Simulation summary

1. HI* + O* → OH* + I* on an Co/Si-terminated CoSi(100) slab: RPBE//rev-vdW-DF2 (remark: not checked against measurements) ΔEr (each adsorbed species calculated separately) -1.39 eV
2. La2O3 in P-3m1, A-type structure, in shear on (11-20) along [0001], other stresses relaxed: r2SCAN meta-GGA (remark: the indices depend on the axes' setting, which may be turned 180° about c from the usual one) interatomic distance of the most elongated La-O neighbor pair at 0% applied shear strain 2.726 Å, interatomic distance of the most elongated La-O neighbor pair at 1.4% applied shear strain 2.764 Å, interatomic distance of the most elongated La-O neighbor pair at 3.5% applied shear strain 2.823 Å, interatomic distance of the most elongated La-O neighbor pair at 7% applied shear strain 2.931 Å, interatomic distance of the most elongated La-O neighbor pair at 10.5% applied shear strain 3.054 Å, interatomic distance of the most elongated La-O neighbor pair at 14% applied shear strain 3.189 Å
3. first transition state in the aqueous oxidation of the Si-Si bond of SiH2(OH)-SiH2BH3⁻ (a cluster model of boron-doped silicon) by peracetic acid, 3 further explicit waters, etchant at 1 mol/L, multistep oxidation; at this point: Si-O forms: B3LYP-D4/C-PCM Si-Si bond distance (bond to the leaving group) 2.355 Å, magnitude of the unstable-mode frequency 80 cm⁻¹, length of the forming Si–O bond 2.284 Å, angle between the forming bond and the leaving-group bond 83 deg
4. Ru(0001) surface reaction step RuF5(s) + Si(CH3)3(s) → RuF4(s) + SiF(CH3)3(s), with (s) denoting an adsorbed surface species: r²SCAN+rVV10//rev-vdW-DF2 (remark: the same calculation in rev-vdW-DF2 missed its lab check; a lower minimum lies just before the saddle; further bonds break past the saddle) Ea relative to separately adsorbed reactants 0.55 eV
5. hydroxylated monoclinic HfO2(-111), with 2.3 terminal OH and 2.3 bridging OH per nm², F atom (bonded to W, and to Hf of the surface; one of 3 alike) of intact adsorbed WF6, coverage 0.76 per nm²: r²SCAN ΔSCF on r²SCAN+rVV10 geometries (remark: not checked against measurements) F 1s XPS chemical shift referenced to the F atom bonded to W in the free WF6 molecule -3.31 eV, initial-state contribution to the fluorine 1s chemical shift from fluorine bonded to tungsten in WF6 vapour -1.84 eV, final-state relaxation contribution to the F 1s chemical shift from fluorine bonded to tungsten in the free WF6 molecule -1.47 eV
6. a-SiO2 (4.1 OH/nm²), bis(cyclopentadienyl)ruthenium adsorbed on a full inhibitor layer of bis(dimethylamino)dimethylsilane (bound by SiMe2(NMe2)2 + H* → SiC4H12N* + C2H7N; 2.1 per nm²), 1.45 nm² cell, gas at 10 Pa: transition-state theory on HSE06-D3(BJ)//r²SCAN+rVV10 (remark: not checked against measurements; one patch of a glass that a learned potential made; the slab has a lower form; with estimated vibrations) base-10 logarithm of the equilibrium fractional coverage of the intact adsorbate at 250 °C, without reactions -5.7
7. gas-phase dissociation TaF4(OiPr)⁺ → TaF3(OiPr) + F⁺: ωB97M-V//ωB97X-D3(BJ) (remark: not checked against measurements) dissociation energy D_0 13.30 eV
8. isolated system of one neutral nitrogen atom and one neutral phosphorus atom, lowest electronic state found, classical scattering by the repulsive part of the potential, by centre-of-mass energy: scalar-relativistic CCSD(T) (remark: not checked against measurements) transport cross section at 100 eV 2.01 Å², transport cross section at 300 eV 1.04 Å², transport cross section at 1000 eV 0.429 Å², transport cross section at 3000 eV 0.165 Å²
9. monoclinic InAl7N8 in Cm, P-on-Al substitution, an ordered alloy, on the 2a site with 4 N neighbours at a mean 1.91 Å: HSE06 hybrid DFT (remark: the host's gap may be too narrow) (2+/0) charge transition level above the VBM 3.55 eV, (2+/0) charge transition level below the CBM 1.00 eV
10. adsorbed SiH3OC(CF3)(CHC(CF3)(O)) on Cu(111): optB88-vdW//rev-vdW-DF2 (remark: the same calculation in rev-vdW-DF2 missed its lab check) adsorbate binding energy (negative = attractive) -0.95 eV, E_f vs. H2O(g), CH4(g), SiH4(g), HF(g) and H2(g) 8.27 eV
11. surface reaction CH3OH_ads → CH3O_ads + H_ads on NiAl(110), Al/Ni termination: RPBE//rev-vdW-DF2 (remark: not checked against measurements) ΔEr (each adsorbed species calculated separately) -0.27 eV
12. the gas-phase dissociative electron attachment e⁻ + Zn(MeCp) → Zn + MeCp⁻: PBE0-D3(BJ)//ωB97X-D3(BJ) (remark: not checked against measurements) reaction threshold energy from thermochemistry at 0 K -0.96 eV
13. Mn solute at the Σ5 (310)[001] STGB in bcc Mo, substituting for Mo, 3.19 solute atoms per nm²: LDA + Landauer transport (remark: the same calculation in r2SCAN missed its lab check on pure metals' clean boundaries; the functionals differ widely on the added resistance; what a magnetic solute adds depends strongly on the functional; the functionals differ on the solute's moment; may not be converged) excess specific resistance relative to the clean boundary 0.048 fΩ m², area-specific resistance 0.678 fΩ m², 1 − T̄ (T̄ = mean electron transmission probability) 46.5 %, Landauer G/A 0.6858 ×10¹⁵ S/m²
14. amorphous mixed oxide of indium, gallium and zinc in the atomic proportions 5:1:3, O atom (bonded to 3 In and 1 Zn; 2.60 Å from the defect) at an O vacancy holding one H (charge +1; as H on metal; the missing O was bonded to 3 In and 1 Zn; nearest metals Zn at 1.6 Å, In at 2.1 Å, In at 2.6 Å, Zn at 3.0 Å and In at 3.0 Å): HSE06 on r²SCAN geometries (remark: such values missed their lab check; a learned potential made the glass) C_Q(¹⁷O) 2.35 MHz
15. glassy Ga2O3, Ga atom (bonded to 4 O; 3.60 Å from the defect) at interstitial H (charge -1; as H on metal; nearest metals Ga at 1.6 Å, Ga at 2.8 Å, Ga at 2.9 Å, Ga at 3.0 Å and Ga at 3.2 Å): HSE06 on r²SCAN geometries (remark: such values missed their lab check; a learned potential made the glass; usually not the lowest form at this charge) C_Q (e²qQ/h) of ⁷¹Ga 5.8 MHz
16. interstitial Ru in amorphous Ta75Si25, relaxed from the largest voids, mean over sites: PBEsol on r²SCAN geometries (remark: the same calculation in r2SCAN missed its lab check; a learned potential made the glass; some hops don't start from their lowest state; single hops understate the barrier to diffusion) lowest barrier for a single hop 0.99 eV, E_sol(TS) of the lowest-barrier hop, ref. bulk Ru 1.33 eV